formula & space group & case & method & remark & Nb local moment for q = -2 (PAW sphere) [Bohr magnetons] \\
\hline
Si2CN4 & Aea2 & Nb_Si center & DFT-r2SCAN & the spin is unsure & 0.69 \\